Calculated properties

PIN (Pb₂InNbO₆) [Amm2, No. 38]
functional: AM05
volume: 14.5 Å³/atom

WMoSe4 [P-6m2]
functional: r²SCAN+rVV10
volume: 20.7 Å³/atom